Within ωB97M-V//ωB97X-D3(BJ), gaseous AsH(NEtMe)2 (name: bis(ethylmethylamino)arsine) (remark: the ion is at best metastable) is found to have an As 4p character of the added electron's orbital in the geometry-optimised anion of 57 %, a N 2p character of the added electron's orbital in the geometry-optimised anion of 28 %, a H 1s character of the added electron's orbital in the geometry-optimised anion of 5 %, an excess-electron MO fraction outside the free atoms' occupied AO shells (optimized anion) of 5 % and an rms radius of the anion orbital holding the extra electron after geometry relaxation of 2.2 angstrom.